DFT results

At the DFT (r2SCAN) level, the (301) surface of GeSi4C5 (space group P21) shows a surface energy of 2.75 J/m2.
According to DFT (r2SCAN), cubic perovskite AgMgF3 (space group Pm-3m) has a formation energy of -2.76 eV/atom.